First-principles data

1. one Zn atom on free-standing monolayer 1T-PtS2 with one S vacancy in the upper face: RPBE on r2SCAN+rVV10 geometries (remark: the same calculation in r2SCAN+rVV10 missed its lab check) adsorption energy at the most stable site, relative to the isolated atom (positive = bound) 0.28 eV, transition-state energy for penetration relative to the free atom 1.53 eV
2. h-BN monolayer (free-standing) with a four-atom hole from one N and its three neighbours, 6 rim atoms each holding one H, plus one F atom: r2SCAN+rVV10 (remark: barely checked against measurements) adsorption energy at the most favorable site (isolated-atom reference, positive if exothermic) 2.05 eV, ΔE relative to ½ F₂, deepest site -1.21 eV, energy relative to an adatom on the pristine sheet, at its deepest site -0.42 eV
3. one S atom on free-standing monolayer 1H-WS2 with one S vacancy in the upper face: RPBE-D3(0) on r2SCAN+rVV10 geometries (remark: barely checked against measurements) adsorption energy at the most favorable site (isolated-atom reference, positive if exothermic) 5.77 eV, energy relative to an adatom on the pristine sheet, at its deepest site -3.91 eV
4. free-standing monolayer 1H-MoS₂ at 6% biaxial tension with two S vacancies, one in each face and as close as possible, plus one adsorbed Au atom: RPBE on r2SCAN+rVV10 geometries (remark: the same calculation in r2SCAN+rVV10 missed its lab check) adsorption energy at the most stable site, relative to the isolated atom (positive = bound) 2.65 eV, transition-state energy for penetration relative to the free atom -2.35 eV, energy at the most stable site relative to an adatom on the pristine sheet -2.34 eV, energy of the penetration transition state referenced to the adatom on the pristine sheet -2.04 eV